DFT results

InBNBi in Cm, no. 8 | PBE+D3(BJ) | formation energy from the elements 0.39 eV per atom
ordered SnS0.5Se1.5 in P3m1, no. 156 | PBE+D3(BJ) | formation energy from the elements -0.19 eV per atom
Ge2Au2Te5 in P-3m1, no. 164 | PET-OMat-S (machine-learned potential) | formation energy from the elements -0.07 eV per atom
PdAuSn8 in C222, no. 21 | DFT-PBEsol | formation energy from the elements -0.21 eV per atom
PbSi5 in P2/m, no. 10 | PW91 (remark: doubtful: it includes the strain energy of another functional's geometry) | formation energy from the elements 0.20 eV per atom
delta-GaSe in P63mc | r²SCAN+rVV10 | formation energy from the elements -0.68 eV per atom [lab value: GaSe (phase not stated): formation enthalpy = -38 kcal/mol (298 K)]
NbPtS2Se2 in P-6m2, no. 187 | PET-OMat-S (machine-learned potential) (remark: doubtful: it includes the strain energy of another functional's geometry) | formation energy from the elements -0.47 eV per atom
CaSnCuO3 in P4mm, no. 99 | DFT (r2SCAN) (remark: doubtful: it includes the strain energy of another functional's geometry) | formation energy from the elements -1.65 eV per atom
Hf2Au in I4/mmm | DFT-PBEsol | formation energy from the elements -0.46 eV per atom
CoPt2NiAl4 in Amm2, no. 38 | DFT (r2SCAN) | formation energy from the elements -0.78 eV per atom
Hf2Zr2C3As in R-3m | optB88-vdW | formation energy from the elements -1.07 eV per atom
EuHfO2Cl2 in P4mm, no. 99 | DFT-PBEsol | formation energy from the elements -2.82 eV per atom
TiP in P6_3/mmc, no. 194 | rSCAN (remark: doubtful: it includes the strain energy of another functional's geometry) | formation energy from the elements -1.33 eV per atom [lab value: formation enthalpy = -283 kJ/mol (hexagonal, 298 K)]
TiTaO4 in I-4m2 | MACE-MPA-0 (machine-learned potential) | formation energy from the elements -3.04 eV per atom
HfCoSi4 in Amm2 | DFT-PBEsol | formation energy from the elements -0.37 eV per atom
TaSiC2 in P3m1, no. 156 | revPBE (remark: doubtful: it includes the strain energy of another functional's geometry) | formation energy from the elements -0.07 eV per atom